RhAl4 [R-3m] by HSE06 -> softest optical mode frequency at q = 0 (negative if unstable) 95.76 1/cm
rock salt ZnSe by LDA -> electronic DOS in a window of about ±0.2 eV centered on the Fermi energy 0.353 states/eV per atom, mean Fermi speed 5.171 10⁵ m/s
monoclinic Pb3WO6 [C2/m, No. 12] by PBEsol -> volume 15 Å³/atom
monoclinic ordered Pt3Si0.5Ge1.5 [C2/m, No. 12], +1.6% strain along the [100] axis, no transverse cell relaxation by r2SCAN (remark: without LO-TO splitting) -> ω_max(Γ) 270 1/cm